When Mg2VO3 (No. 139) (temperature: 300) is calculated with r2SCAN+U, the relative weight of four-phonon processes in the scattering of heat-conducting phonons at room temperature (r2SCAN+U Boltzmann transport) is 8.1 % and the thermal-conductivity-weighted median phonon mean free path Λ50 at room temperature (Boltzmann transport, r2SCAN with Hubbard U) is 38.3 nm.

When Ti2VO4 (C2/m) (temperature: 300) is calculated with r2SCAN+U, the relative weight of four-phonon processes in the scattering of heat-conducting phonons at room temperature (r2SCAN+U Boltzmann transport) is 3.3 % and the thermal-conductivity-weighted median phonon mean free path Λ50 at room temperature (Boltzmann transport, r2SCAN with Hubbard U) is 42.5 nm.

We ran r2SCAN+U on Zn3In2Te6 (R3) and found that its relative weight of four-phonon processes in the scattering of heat-conducting phonons at room temperature (r2SCAN+U Boltzmann transport) is 9.5 % and its enhancement of lattice thermal conductivity by isotopic purification at room temperature (r2SCAN+U) is 1.0 %.

When Zn2Ti3O8 (No. 186) is calculated with r2SCAN+U, the relative weight of four-phonon processes in the scattering of heat-conducting phonons at room temperature (r2SCAN+U Boltzmann transport) is 14.3 % and the enhancement of lattice thermal conductivity by isotopic purification at room temperature (r2SCAN+U) is 0.9 %.

We ran r2SCAN+U on Al2MoO6 (No. 136) and found that its relative weight of four-phonon processes in the scattering of heat-conducting phonons at room temperature (r2SCAN+U Boltzmann transport) is 4.0 %.

When MgTa2O6 (No. 7) is calculated with r2SCAN+U, the relative weight of four-phonon processes in the scattering of heat-conducting phonons at room temperature (r2SCAN+U Boltzmann transport) is 5.5 %.

When BiNiIO6 (P312) (temperature: 300) is calculated with r2SCAN+U, the relative weight of four-phonon processes in the scattering of heat-conducting phonons at room temperature (r2SCAN+U Boltzmann transport) is 7.6 % and the thermal-conductivity-weighted median phonon mean free path Λ50 at room temperature (Boltzmann transport, r2SCAN with Hubbard U) is 22.5 nm.

When double perovskite Ba2NiMoO6 (temperature: 300) is calculated with r2SCAN+U, the relative weight of four-phonon processes in the scattering of heat-conducting phonons at room temperature (r2SCAN+U Boltzmann transport) is 7.3 % and the thermal-conductivity-weighted median phonon mean free path Λ50 at room temperature (Boltzmann transport, r2SCAN with Hubbard U) is 31.8 nm.

When LaMoO3 (Pnma) (temperature: 300) is calculated with r2SCAN+U, the relative weight of four-phonon processes in the scattering of heat-conducting phonons at room temperature (r2SCAN+U Boltzmann transport) is 8.4 %, the thermal-conductivity-weighted median phonon mean free path Λ50 at room temperature (Boltzmann transport, r2SCAN with Hubbard U) is 45.0 nm and the enhancement of lattice thermal conductivity by isotopic purification at room temperature (r2SCAN+U) is 0.99 %.

We ran r2SCAN+U on Cu2NiO3 (No. 59) (temperature: 300, grain: 1) and found that its relative weight of four-phonon processes in the scattering of heat-conducting phonons at room temperature (r2SCAN+U Boltzmann transport) is 6.7 % and its thermal-conductivity-weighted median phonon mean free path Λ50 at room temperature (Boltzmann transport, r2SCAN with Hubbard U) is 112.2 nm.

When forsterite (Mg2SiO4) is calculated with r2SCAN+U, the relative weight of four-phonon processes in the scattering of heat-conducting phonons at room temperature (r2SCAN+U Boltzmann transport) is 4.0 %.

When HfVO4 (No. 13) (temperature: 300, grain: 20) is calculated with r2SCAN+U, the relative weight of four-phonon processes in the scattering of heat-conducting phonons at room temperature (r2SCAN+U Boltzmann transport) is 4.0 % and the thermal-conductivity-weighted median phonon mean free path Λ50 at room temperature (Boltzmann transport, r2SCAN with Hubbard U) is 39.3 nm.

When Mn2Sn3O8 (No. 186) (temperature: 300) is calculated with r2SCAN+U, the relative weight of four-phonon processes in the scattering of heat-conducting phonons at room temperature (r2SCAN+U Boltzmann transport) is 3.8 % and the thermal-conductivity-weighted median phonon mean free path Λ50 at room temperature (Boltzmann transport, r2SCAN with Hubbard U) is 87.2 nm.

We ran r2SCAN+U on Cu2NiSiO5 (No. 15) (temperature: 300, grain: 20) and found that its relative weight of four-phonon processes in the scattering of heat-conducting phonons at room temperature (r2SCAN+U Boltzmann transport) is 7.4 % and its thermal-conductivity-weighted median phonon mean free path Λ50 at room temperature (Boltzmann transport, r2SCAN with Hubbard U) is 12.9 nm.

When BaY2CoO5 (No. 14) (temperature: 300) is calculated with r2SCAN+U, the relative weight of four-phonon processes in the scattering of heat-conducting phonons at room temperature (r2SCAN+U Boltzmann transport) is 6.7 % and the thermal-conductivity-weighted median phonon mean free path Λ50 at room temperature (Boltzmann transport, r2SCAN with Hubbard U) is 26.0 nm.

We ran r2SCAN+U on Co2Ge3O8 (Pmn21) (temperature: 300) and found that its relative weight of four-phonon processes in the scattering of heat-conducting phonons at room temperature (r2SCAN+U Boltzmann transport) is 3.5 % and its thermal-conductivity-weighted median phonon mean free path Λ50 at room temperature (Boltzmann transport, r2SCAN with Hubbard U) is 54.8 nm.

We ran r2SCAN+U on K2Cu3Ge4SiO14 (No. 2) (temperature: 300, grain: 20) and found that its relative weight of four-phonon processes in the scattering of heat-conducting phonons at room temperature (r2SCAN+U Boltzmann transport) is 18.4 % and its thermal-conductivity-weighted median phonon mean free path Λ50 at room temperature (Boltzmann transport, r2SCAN with Hubbard U) is 16.0 nm.